First-principles data

Formula  System  Theory  Remark  ¹⁷O C_Q [MHz]  η (EFG)
amorphous InGaZnO4  O atom (of a hydroxyl; neighbours Zn at 2.10 Å (which has 5 O), In at 2.12 Å (6 O), In at 2.25 Å (6 O); H at 0.975 Å; 0.98 Å from the defect) at interstitial H (charge -1; as a hydroxyl; nearest metals Zn at 2.1 Å, Ga at 2.4 Å, In at 2.5 Å, Zn at 2.6 Å and Zn at 2.7 Å)  LAK on r2SCAN geometries  such values missed their lab check; a learned potential made the glass; metals trap two of the electrons, and in HSE06 such forms are almost never as stable as charge +1; includes a lasting rearrangement of the glass  -5.84  0.58